DFT results

According to HSEsol+SOC, a sheet of Hf4ZrS8Te2 has an electron affinity (EA) of 4.90 eV.

According to HISS, the (010) facet of orthorhombic K2AgVS4 in Fddd, No. 70 (9.6 Å film) has an electron affinity (EA) of 3.75 eV.

According to DFT-HSE06, the (100) facet of tetragonal InGa4P5 in I-4m2, No. 119 (5.9 Å film) has an electron affinity (EA) of 4.71 eV.

According to DFT-PBEsol, the (100) facet of monoclinic BaSnNb2O8 in C2/m, No. 12 (4.5 Å film) has an electron affinity (EA) of 4.25 eV.

According to TM, the (010) surface of Sn2Ge3S2Se3 in Cm (7.9 Å film) has an electron affinity (EA) of 3.91 eV.

At the HISS level, the (11-20) surface of YAgOSe in R-3m (9.9 Å film) shows an electron affinity (EA) of 3.62 eV.

According to DFT-HSE06, the (010) surface of Al2BAs3 in Imm2 (17.1 Å film) has an electron affinity (EA) of 3.84 eV.

According to DFT-PBEsol, the (110) facet of tetragonal LiTlSe2 in I-42d, No. 122 (6.3 Å film) has an electron affinity (EA) of 4.45 eV.

At the HSEsol level, the (11-20) facet of hematite (Fe2O3) (4.7 Å film) shows an electron affinity (EA) of 5.54 eV. When Fe2O3 (α, R-3c) is measured, the electron affinity is 4.5 eV.

At the DFT-HSE06 level, the (110) facet of triclinic BaSr2CrF8 in P-1, No. 2 (7.1 Å film) shows an electron affinity (EA) of 1.42 eV.

According to TM, the (11-20) facet of trigonal RaCd2As2 in P-3m1, No. 164 (6.8 Å film) has an electron affinity (EA) of 3.42 eV.

According to r²SCAN+D3(BJ)-ATM, the (11-20) facet of rhombohedral YScCS in R3m, No. 160 (8.9 Å film) has an electron affinity (EA) of 3.11 eV.

At the PBEsol+D3(BJ) level, the (110) surface of LiAlO2 in I41/amd (5.5 Å film) shows an electron affinity (EA) of 2.05 eV.

According to DFT (LDA), the (110) surface of TiNbO4 in I41md (9.4 Å film) has an electron affinity (EA) of 4.93 eV.

According to DFT-PBEsol, the (010) facet of monoclinic MgCdS2 in Cm, No. 8 (8.1 Å film) has an electron affinity (EA) of 3.88 eV.

According to r²SCAN+D3(BJ)-ATM, the (11-20) surface of ScSH in P-6m2 (6.9 Å film) has an electron affinity (EA) of 3.69 eV.